First-principles data

crystal, symmetry, case, method, result
Hf8C3N2, C2/m, -, r2SCAN, lattice constant a 11.23 Å; lattice constant b 6.471 Å; lattice constant c 5.646 Å
RhTe6Cl3, R-3c, "S substituting for Cl, 1 in 12", r2SCAN+D3(BJ), lattice constant a 14.35 Å; lattice constant c 9.746 Å; mean distance from the doped site to its 2 nearest neighbours 2.504 Å; change in volume per atom -0.588 %